{"compound": "MgFeClI₂Br", "system": "two-dimensional structure", "method": "LAK", "remark": "doubtful: it includes the strain energy of another functional's geometry", "enthalpy of mixing from the two-dimensional end members MgFeClBr₃ and MgFeClI₃ of the same structure type [meV atom⁻¹]": -7.653}